Simulation summary

SrTiO3 in the perovskite structure with 1 Ca and 1 Hf substituting for Sr and Ti, respectively, per 8 f.u., single SQS, zero stress, space group P1 by r2SCAN+rVV10 (remark: not checked against measurements) => relative contribution of O orbitals to the VB edge 0.98, normalized projection of the CBM onto Ti atoms 0.92, normalized projection of the CBM onto O atoms 0.05
[Cu(C6H5O3)(H2O)2] dissolved in water, tetrahedral, singlet, ligand bound by 1 carbonyl O and 1 phenolic O; ligand, in any protonation state: maltolate by B3LYP-D4/C-PCM with 12 explicit outer waters => mean bond length from Cu to the ligand's carbonyl O 2.088 Å, mean Cu–OAr bond length 2.170 Å, Cu–water bond distance (avg.) 2.179 Å, number of H-bonds donated by the solute to the outer waters 4, number of hydrogen bonds donated to the solute by outer-shell water molecules 6
4H-SiC, C_Si-F_C pair, 4H polytype, charge -1, on the C site with 4 Si at 1.88 to 1.90 Å and the Si site with 4 C at 1.89 to 1.90 Å, atom: Si with 1 F at 1.62 Å and 3 C at 1.83 to 1.86 Å, 1.6 Å from the defect by HSE06 ΔSCF on r2SCAN geometries (remark: such values missed their lab check; the frozen core may make Si's shifts 10 to 20% too large) => Si 2p core-level shift relative to the same site in the perfect crystal 0.41 eV, Si 2p binding energy minus its site-averaged value in the defect-free lattice 0.39 eV
CHCHC on Al-terminated NiAl(100) by r2SCAN+rVV10//rev-vdW-DF2 (remark: the same calculation in rev-vdW-DF2 missed its lab check) => formation energy relative to CH4(g) and H2(g) 3.64 eV
reaction Ir(cyclo[CCH2CH2CHCHCH2CH2CH])* → Ir* + cyclo[CCH2CH2CHCHCH2CH2CH]* on Ir(111) precovered with 3.9 N per nm², surface cell area 1.03 nm² by harmonic transition-state theory on rev-vdW-DF2 (remark: this method missed its lab check on clean surfaces' barriers; a lower path may have been missed; DFT didn't follow the whole path; the saddle is mainly another motion than the bond's breaking) => log10 of the forward rate coefficient in s⁻¹ at 200 °C -18.0, log10 of the forward rate coefficient in s⁻¹ at 300 °C -12.4, log10 of the forward rate coefficient in s⁻¹ at 400 °C -8.6
Ge/Ce co-doped tetragonal ZrO2 (P42/nmc) with 6.25% Ge and 6.25% Ce on the cation sites, unstressed, disorder represented by a single Zr28Ge2Ce2O64 quasirandom cell by PBEsol (remark: not checked against measurements) => smallest pseudocubic lattice constant 5.091 Å, intermediate axis length of the pseudocubic unit cell 5.120 Å, long-axis lattice parameter of the pseudocubic cell 5.121 Å
C on O's site near the interface of amorphous Al2O3 on β-Ga2O3(-201), β-Ga2O3, 0.8 Å from interface 1 by TASK (remark: one site in one model; a metastable level in HSE06; the same calculation in HSE06 missed its lab check) => thermodynamic transition level ε(+1/0) relative to the β-Ga2O3 VBM 1.19 eV
α-Al2O3 [No. 167], Hf_Al-La_Al pair, ground-state configuration in each charge state by r²SCAN (remark: not checked against measurements) => relaxation volume ΔV_rel of the -1 charge state, Fermi energy at the valence band edge 33.6 Å^3, relaxation volume at charge -1, Fermi level at the bottom of the conduction band 25.7 Å^3
monoclinic ZrO2 [No. 14], C_O defect, O site surrounded by 4 Zr atoms averaging 2.21 Å away, m_tot(q = -1) = 1 μB, m_tot(q = -2) = 0 μB by HISS (remark: one charge is never the lowest (negative U); such barriers missed their lab check, and real ones can be far lower) => classical electron-capture energy barrier from the crossing of the configuration-coordinate curves, initial charge -1 0.70 eV, ΔEb for e⁻ capture (Marcus), initial charge state -1 0.67 eV
N substituting for O near the a-HfO2/a-InGaZn4O7 interface, site in the amorphous HfO2 film, 5.5 Å off interface 2, CN = 4 (Hf) by HISS (remark: one site in one model; includes a wider rearrangement of the stack; not converged with the cell's size; the same calculation in HSE06 missed its lab check) => effective correlation energy U for defect charge q = +4 0.38 eV, effective correlation energy U for defect charge q = +3 -0.20 eV, effective correlation energy U for defect charge q = +2 0.13 eV, effective correlation energy U for defect charge q = +1 0.19 eV, effective correlation energy U for defect charge q = 0 -1.07 eV
a shorted capacitor of polar (Pca21) HfO2 (001) between W(110) electrodes, 8 cation planes thick, bcc W strained to fit the film, abrupt single-domain model, polarization counted from cubic fluorite, with 1/2 N added for each outermost cation at its top interface, polarized away from the top interface, at the interface that the polarization points away from by r2SCAN+rVV10 (remark: not checked against measurements) => number of contacts per unit area between film N and electrode W atoms 11.5 per nm², length of the shortest contact between nitrogen in the film and tungsten in the electrode 1.99 Å, average N–W contact length (N in the film, W in the electrode) 2.08 Å, number of contacts per unit area between film O and electrode W atoms 19.1 per nm², length of the shortest contact between oxygen in the film and tungsten in the electrode 2.05 Å, average O–W contact length (O in the film, W in the electrode) 2.18 Å
bare NiSi(010), in the setting Pnma, whose b is the shortest axis, intact adsorbed Ti(OMe)4, coverage 0.89 per nm² by r2SCAN on r2SCAN+rVV10 geometries (remark: the thin slab distorts; the surface is metastable, as it has a lower form; partly dissociated, with a bond stretched by over 18%) => work function (WF) of the surface with the adsorbed species 3.22 eV
amorphous Ga2O3 (a-Ga2O3), O vacancy with one H 2.5 Å away (charge 0; as H on metal; the missing O was bonded to 3 Ga; the metals nearest to the vacant site are Ga at 1.8 Å, Ga at 1.8 Å, Ga at 2.5 Å, Ga at 3.1 Å and Ga at 3.4 Å) by LAK on r2SCAN geometries (remark: not checked against measurements; a learned potential made the glass; this form is never the stable one in HSE06) => RMS field spread σB of the whole In, Ga and H EPR hyperfine pattern about its center of gravity 110.0 mT, second-moment width √M2 of the full In, Ga and H ESR hyperfine envelope omitting the nucleus with the largest share of M2 14.7 mT, unpaired-spin participation ratio relative to the cell size (about 180 atoms) 0.034
TiSi2 [No. 63], Au_Si defect, lowest-energy inequivalent site, rich limits bounded by the elemental phases or spontaneous vacancy formation, competing compounds not considered by r²SCAN (remark: not checked against measurements) => Au impurity formation energy in the Ti-rich limit, referenced to bulk Au -0.50 eV, Au impurity formation energy in the Si-rich limit, referenced to bulk Au 0.21 eV
bond-breaking step CH3OH* → CH3O* + hydrogen adatom on molybdenum (321) with a preadsorbed CO density of 9.0 nm⁻², surface cell area 1.11 nm² by harmonic transition-state theory on rev-vdW-DF2 (remark: this method missed its lab check on clean surfaces' barriers; the layer has a lower arrangement that the search missed; the layer rearranges into a higher form than its reference, and a lower one may exist; the search may have missed a lower arrangement of the layer; any barrier to entering the layer is left out) => log10 of the unblocked reaction probability per gas-surface encounter at 300 °C (no blocking by the layer) 0.0
one Cl atom on free-standing graphene with a divacancy whose 4 rim atoms are replaced by N and O in turn by transition-state theory on r2SCAN+rVV10 (remark: not checked against measurements; bonds of the sheet break open; the atom probably desorbs more easily than it passes; rough, by a factor of ten or more; no tunnelling) => decadic logarithm of the rate coefficient in s⁻¹ for surmounting the through-sheet barrier from the landing site at 25 °C -35.1, log10 k₀ (s⁻¹) for barrier crossing through the sheet from the landing site at 25 °C 12.1, decadic logarithm of the rate coefficient in s⁻¹ for surmounting the through-sheet barrier from the landing site at 400 °C -8.7, log10 k₀ (s⁻¹) for barrier crossing through the sheet from the landing site at 400 °C 12.2
rutile GeO2 [P42/mnm], Cu on Ge's site, charge 0, spin 3/2, about Cs symmetry, nucleus: O with 2 Ge at 1.84 to 1.86 Å and 1 Cu at 1.93 Å, 1.93 Å from the atom with the most spin by PBEsol on HSE06 geometries (remark: not a gapped ground state in this method) => isotropic ¹⁷O HFCC -20.5 MHz, A_dip(¹⁷O) (A∥ = A_iso + 2A_dip) -7.72 MHz, CQ(¹⁷O) 7.65 MHz, Voronoi spin population of the atom 0.174 electrons
acetic acid adsorbed on Cu(100), with half a layer of Cl in fourfold hollows (c(2×2)), molecular adsorbate, areal density 0.99 nm⁻² by rev-vdW-DF2 (remark: not checked against measurements) => adsorption energy, negative when adsorption is favourable -0.26 eV
otherwise H-terminated Si(001)-(2×1), reaction Si(SiH3)4(g) → Si(SiH3)3* + SiH3* (dissociative adsorption) at neighbouring atoms of two dimers in one row (bare Si and bare Si), 2.36 nm² surface cell by r2SCAN+rVV10 (remark: not checked against measurements) => adsorption energy prior to reaction, negative for binding -0.60 eV, E(product) − E(separated reactants) -2.82 eV
rhombohedral AlLaO3, Hf_Al-Sr_La pair, ground-state configuration in each charge state by DD-r2SCAN (remark: rough, as the host's stress is far from linear; not checked against measurements) => defect relaxation volume for q = 0 15.4 Å^3, slope of the defect formation energy versus biaxial strain in the (001) plane (tensile positive) for charge state 0 -323 meV/%, lowest slope of formation energy vs. tensile strain among defect orientations, uniaxial stress along [100], charge 0 -84 meV/%, strain derivative of the defect formation energy for uniaxial stress along [100] (tensile strain positive), charge state 0, maximum over defect orientations -66 meV/%
the reaction AlH2* → AlH* + H* on Al-terminated Ni2Al3(10-11) by rev-vdW-DF2 (remark: this method puts whole depositions too far uphill) => reaction energy for separately adsorbed reactants and products -0.17 eV
gas-phase abstraction MoH2(EtCp)2 + H → MoH2(cyclo[C(CH2CH2)CHCHCHCH])(EtCp) + H2 by PBE0-D3(BJ)//ωB97X-D3(BJ) (remark: the same calculation in ωB97M-V missed its lab check on activation energies) => 298 K activation enthalpy for the doublet channel measured from the separated-reactant asymptote 23.3 kJ/mol
rutile TiO2, v_Ti defect, overall spin moment 1 μB when the defect charge is -3, 0 μB when it is -4 by HISS (remark: one charge is never the lowest (negative U); depends on the cell's size; the host also self-traps holes; such values missed their lab check) => Franck-Condon photoionization energy for hole release from charge -3 2.71 eV
(101) surface of α-cristobalite SiO2 with 4.9 Q³ silanols/nm², band of the antisymmetric C-H stretch of CH3 bonded to In (4 modes per cell) at the reacting site after the step O-SiMe3* + InMe3 → O-InMe2* + SiMe4 (earlier: SiMe3(NMe2) binds at O-H and loses NMe2 as HNMe2), cell area 1.6 nm² by r2SCAN+rVV10 (remark: such values missed their lab check in r2SCAN+rVV10; the product may have lower forms) => intensity-weighted ⟨ν̃_harm⟩ 3130 cm⁻¹, anharmonic wavenumber ν̃_anh (Morse approximation) 3002 cm⁻¹, ω_harm (D in place of H) 2317 cm⁻¹
reaction Co(tmeda)Cl2* + Si* → Co(tmeda)Cl* + SiCl* on Si-terminated CoSi2(111), tmeda: tetramethylethylenediamine by optB88-vdW//rev-vdW-DF2 (remark: the same calculation in rev-vdW-DF2 missed its lab check; the barrier may be too low, as DFT didn't follow the whole path; a lower minimum lies just before the saddle; the top lies below the separated reactants or products) => E_act vs. separately adsorbed reactants -0.08 eV
ordered Hf0.5Zr0.5O2 [No. 7], Al_Hf-W_Hf pair, polar orthorhombic phase, Hf and Zr in alternate (001) planes, charge 0, spin 1/2, about C1 symmetry, nucleus: W with 7 O at 1.89 to 2.29 Å, part of the defect and with the most spin by HSE06 (remark: transition-metal guests' couplings missed their lab check; much of the isotropic part may be the PAW potential's error; the PAW potential made test molecules' isotropic parts too large; the orbital term is left out, and may be large; the isotropic part lacks core polarization; in a test radical the isotropic part was over 25% off the all-electron value) => smallest-magnitude principal value of A(¹⁸³W) -136 MHz, principal ¹⁸³W hyperfine coupling constant (second largest in magnitude) -151 MHz, A(¹⁸³W) principal value (largest in magnitude) -250 MHz
Al at the coincidence boundary between Ru (0001) and TiN (001), 1.01 nm² of interface per solute atom, surface cell ratio 16:11, relative rotation 4.3°, residual TiN strain 3.1% / -0.2% by PBEsol (remark: not checked against measurements; an idealized interface, with no sites tried inside the TiN) => segregation energy at the most stable site, relative to a substitutional site in bulk Ru (negative = favorable segregation) -0.65 eV
non-crystalline InGaZnO4, reaction In-O + H2 → In-H + H-O of one molecule with one In-O bond, TS, typical 2.19 Å In–O bond with attacked In (6 O) and leaving O (4 In, angles to the bond 108°, 112°, 139°) by r2SCAN+rVV10 (remark: a learned potential made the glass; other bonds change too; reducing the cations instead may be far more favourable) => q_Bader(attacked In) 1.89 e, Bader charge on the leaving O atom -1.26 e, net Bader charge on the reacting molecule's attacking H -0.37 e, Bader charge q(H) of the transferred atom 0.41 e
gaseous InHCl, name: chlorohydridoindium by binary-encounter-Bethe (BEB) theory on G0W0 levels//ωB97X-D3(BJ) (remark: not checked against measurements) => kiz (Maxwellian, Te = 2 eV) 3.7e-16 m³/s, kiz (Maxwellian, Te = 3 eV) 2.6e-15 m³/s, kiz (Maxwellian, Te = 5 eV) 1.5e-14 m³/s, kiz (Maxwellian, Te = 10 eV) 6.9e-14 m³/s
a Si vacancy near the interface of Hf0.5Zr0.5O2/SiO2 on Si(001), 1.7 Å into the Si from interface 1, the upper (001) face of Si against SiO2, at a site bonded to 4 Si by HSE06 (remark: one site in one model; one charge is only metastable; a nearby site is lower; a lower state of another sort isn't counted; includes a wider rearrangement of the stack; not converged with the cell's size; this method missed its lab check) => energy of the 0/-2 charge transition level above the valence-band maximum of silicon 1.24 eV, (0/-2) charge transition level below the CBM of Si -0.11 eV, thermodynamic transition level ε(0/-2) relative to the valence band maximum of amorphous SiO2 5.21 eV, energy from the 0/-2 transition level up to the amorphous SiO2 CBM 2.26 eV, thermodynamic transition level ε(0/-2) relative to the valence band maximum of amorphous Hf0.5Zr0.5O2 4.35 eV, energy from the 0/-2 transition level up to the amorphous Hf0.5Zr0.5O2 CBM 0.96 eV
non-crystalline Ga-Zn oxide of metal composition Ga:Zn = 1:2, O atom (bonded to 2 Ga and 1 Zn; to 2 Ga and 2 Zn without the defect; 3.88 Å from the defect) at an O vacancy (charge 0; the missing O was bonded to 4 Zn; nearest metals Zn at 1.5 Å, Zn at 1.6 Å, Zn at 1.9 Å, Zn at 2.2 Å and Zn at 3.1 Å) by r²SCAN (remark: such values missed their lab check; a learned potential made the glass) => ¹⁷O QCC (C_Q) -3.94 MHz, electric field gradient asymmetry parameter 0.78
an O vacancy near the interface of amorphous La2O3 on amorphous HfO2, 0.5 Å into the amorphous HfO2 from interface 1, total charge +1, reaction: H in the O vacancy → the vacancy + H on a nearby anion by HSE06 (remark: one path at one site in one model; a doubtful saddle; no saddle lies above both ends; not checked against measurements) => Ea,fwd 2.65 eV, back-reaction barrier, Eb,rev 0.00 eV